* h-BN (space group P6_3/mmc, #194), Al_{B}-B_{N} pair, at the experimental lattice parameters, charge state 0: DFT-r2SCAN (remark: such values missed their lab check, which had only other elements) defect-induced change in the 1s binding energy of one boron atom 1.0 Å from the center of the defect (initial-state model, relative to the perfect crystal) -1.87 eV, boron 1s initial-state core-level shift (CLS) in binding energy with respect to the pristine crystal, for the one atom with the lower value among 2 inequivalent types 1.9 Å from the center of the defect -1.15 eV, B 1s BE shift vs. defect-free bulk in the initial-state approximation (single atom 1.9 Å from the defect centre, higher-valued of 2 environments at this distance) -1.05 eV, initial-state B 1s BE shift vs. the perfect crystal (avg. of 2 atoms, 2.8 Å from defect center) -0.46 eV, defect-induced change in the 1s binding energy of one boron atom 3.1 Å from the center of the defect (initial-state model, relative to the perfect crystal) 0.83 eV, defect-induced change in the 1s binding energy of one boron atom 3.4 Å from the center of the defect (initial-state model, relative to the perfect crystal) 0.04 eV